Calculated properties

ωB97M-V/SMD//B3LYP-D4 with no outer waters gives the aqueous [Cu(NH<sub>3</sub>)<sub>3</sub>(H<sub>2</sub>O)<sub>2</sub>]²⁺ ion (square pyramidal, doublet) a lowest Wiberg bond order from Cu to ammonia of 0.25, a highest Wiberg bond order from Cu to ammonia of 0.26, a Cu–O<sub>w</sub> Wiberg bond index (min) of 0.07 and a maximum copper–water bond order (Wiberg) of 0.14.